Computed values

At the LDA level, Bi3SbS6 in #8 (remark: doubtful: it includes the strain energy of another functional's geometry) shows a formation energy referenced to the C2/m phases of Sb2S3 and Bi2S3 of 7.644 meV/atom.